At the MACE-MPA-0 (machine-learned potential) level, SrAuP (No. 119) shows an elastic tensor component C<sub>44</sub> of 22.40 GPa, a Poisson's ratio ν<sub>H</sub> in the Hill approximation of 0.311, a polycrystalline longitudinal elastic wave velocity v<sub>l</sub> of 3.556 km s⁻¹, a transverse elastic wave velocity in the polycrystal of 1.863 km s⁻¹ and a θ<sub>D</sub> from the mean sound velocity of 216.0 K.
According to MACE-MPA-0 (machine-learned potential), Ti2Fe (I4/mmm) has an elastic tensor component C<sub>44</sub> of 49.98 GPa, a Poisson's ratio ν<sub>H</sub> in the Hill approximation of 0.340, a polycrystalline longitudinal elastic wave velocity v<sub>l</sub> of 6.075 km s⁻¹, a transverse elastic wave velocity in the polycrystal of 2.994 km s⁻¹ and a θ<sub>D</sub> from the mean sound velocity of 412.5 K.
At the PET-OMat-S (machine-learned potential) level, TaNbMo<sub>12</sub> (No. 148) shows an elastic tensor component C<sub>44</sub> of 117.3 GPa, a highest phonon frequency at q = 0 for the cell used in the calculation of 261.9 cm-1, a mixing energy relative to NbMo<sub>6</sub> and TaMo<sub>6</sub> in the R-3 structure of -0.201 meV/atom, a Poisson's ratio ν<sub>H</sub> in the Hill approximation of 0.314, a polycrystalline longitudinal elastic wave velocity v<sub>l</sub> of 5.977 km s⁻¹ and a transverse elastic wave velocity in the polycrystal of 3.111 km s⁻¹.
At the vdW-DF2 level, SrBa<sub>2</sub>NSb (No. 123) shows an elastic tensor component C<sub>44</sub> of 30.38 GPa, a Poisson's ratio ν<sub>H</sub> in the Hill approximation of 0.208, a polycrystalline longitudinal elastic wave velocity v<sub>l</sub> of 3.897 km s⁻¹, a transverse elastic wave velocity in the polycrystal of 2.367 km s⁻¹ and a θ<sub>D</sub> from the mean sound velocity of 240.3 K.
According to CHGNet 0.3.0 (machine-learned potential), Ba3MnSb2O6 (P-3m1) has an elastic tensor component C<sub>44</sub> of 8.56 GPa, a Poisson's ratio ν<sub>H</sub> in the Hill approximation of 0.420, a polycrystalline longitudinal elastic wave velocity v<sub>l</sub> of 3.019 km s⁻¹, a transverse elastic wave velocity in the polycrystal of 1.118 km s⁻¹ and a θ<sub>D</sub> from the mean sound velocity of 141.1 K.
According to MACE-MPA-0 (machine-learned potential), NbCo4Al5 (P4/mmm) has an elastic tensor component C<sub>44</sub> of 137.4 GPa, a Poisson's ratio ν<sub>H</sub> in the Hill approximation of 0.267, a polycrystalline longitudinal elastic wave velocity v<sub>l</sub> of 7.269 km s⁻¹, a transverse elastic wave velocity in the polycrystal of 4.097 km s⁻¹ and a θ<sub>D</sub> from the mean sound velocity of 583.8 K.
At the PET-MAD-S 1.6 (machine-learned potential) level, MgPb2S3 (P-3m1) shows an elastic tensor component C<sub>44</sub> of 41.76 GPa, a Poisson's ratio ν<sub>H</sub> in the Hill approximation of 0.284, a polycrystalline longitudinal elastic wave velocity v<sub>l</sub> of 4.050 km s⁻¹, a transverse elastic wave velocity in the polycrystal of 2.226 km s⁻¹ and a θ<sub>D</sub> from the mean sound velocity of 257.4 K.
At the PET-OMat-S (machine-learned potential) level, TiV<sub>5</sub>Mn<sub>4</sub> (No. 123) shows an elastic tensor component C<sub>44</sub> of 81.94 GPa, a Poisson's ratio ν<sub>H</sub> in the Hill approximation of 0.296, a polycrystalline longitudinal elastic wave velocity v<sub>l</sub> of 6.820 km s⁻¹, a transverse elastic wave velocity in the polycrystal of 3.674 km s⁻¹ and a θ<sub>D</sub> from the mean sound velocity of 526.3 K.